First-principles data

[HSE06] Al2InAs2Sb (Pm): density = 4.589 g/cm³, mean distance to the nearest neighbour = 2.541 Å, lattice constant a = 7.327 Å, lattice constant b = 4.210 Å, lattice constant c = 10.33 Å, β of the conventional cell = 90.29 °